Computed values

Task: estimate the B2GP-PLYP-D3(BJ)//ωB97X-D3(BJ) result for the gas-phase dissociative electron attachment e⁻ + MoCl5(SMe) → MoCl5 + SMe⁻ (remark: not checked against measurements).
Answer: thermochemical onset at 0 K -0.89 eV

Q: What does ωB97M-V//ωB97X-D3(BJ) give for electron-impact ion-pair formation from gas-phase RuI<sub>4</sub> giving RuI<sub>3</sub>⁺ and I⁻ (remark: not checked against measurements; a ground state's spin is unsure)?
A: The thermochemical onset at 0 K is 7.27 eV.

Q: What does CCSD(T)//ωB97X-D3(BJ) give for the gas-phase dissociative electron attachment e⁻ + nPrCOOH → nPr⁻ + HOCO (parent molecule: butyric acid) (remark: not checked against measurements)?
A: The thermochemical onset at 0 K is 4.05 eV.

Task: estimate the r2SCAN-D4//ωB97X-D3(BJ) result for the gas-phase dissociative electron attachment e⁻ + GeHI3 → GeHI2⁻ + I (remark: not checked against measurements).
Answer: thermochemical onset at 0 K -0.67 eV

Q: What does B2GP-PLYP-D3(BJ)//ωB97X-D3(BJ) give for dissociative electron attachment to gas-phase HfH<sub>2</sub>Cl<sub>2</sub> yielding H⁻ and HfHCl<sub>2</sub> (remark: not checked against measurements)?
A: The thermochemical onset at 0 K is 2.72 eV.

Task: estimate the ωB97M-V//ωB97X-D3(BJ) result for the gas-phase dissociative ionization e⁻ + PHBr2 → PHBr + Br⁺ + 2 e⁻ (remark: not checked against measurements).
Answer: thermochemical onset at 0 K 14.35 eV

Task: estimate the r2SCAN-D4//ωB97X-D3(BJ) result for the gas-phase dissociative electron attachment e⁻ + ZnMe(iPr) → ZnMe⁻ + iPr (remark: not checked against measurements).
Answer: thermochemical onset at 0 K 1.68 eV

Q: What does ωB97M-V//ωB97X-D3(BJ) give for the gas-phase dissociative electron attachment e⁻ + AlH(tBu) → AlH + tBu⁻ (remark: not checked against measurements)?
A: The thermochemical onset at 0 K is 1.41 eV.

Q: What does CCSD(T)//ωB97X-D3(BJ) give for electron-impact ion-pair formation from gas-phase Al(SiH3)Cl2 producing AlCl2⁻ and SiH3⁺ (remark: not checked against measurements)?
A: The thermochemical onset at 0 K is 8.78 eV.

Q: What does B2GP-PLYP-D3(BJ)//ωB97X-D3(BJ) give for the gas-phase dissociative ionization e⁻ + iPr → CH3CH⁺ (rearranged) + CH3 + 2 e⁻ (parent molecule: isopropyl radical) (remark: not checked against measurements)?
A: The thermochemical onset at 0 K is 11.40 eV.

Q: What does B2GP-PLYP-D3(BJ)//ωB97X-D3(BJ) give for the dissociative (e,2e) reaction of gas-phase HfHF<sub>3</sub> leading to neutral HfHF<sub>2</sub> and the F⁺ ion (remark: not checked against measurements)?
A: The thermochemical onset at 0 K is 24.49 eV.

Q: What does CCSD(T)//ωB97X-D3(BJ) give for the dissociative (e,2e) reaction of gas-phase TiF<sub>2</sub>Cl<sub>2</sub> leading to neutral TiFCl<sub>2</sub> and the F⁺ ion (remark: not checked against measurements; some of this molecule's thresholds have a large triples correction)?
A: The thermochemical onset at 0 K is 22.93 eV.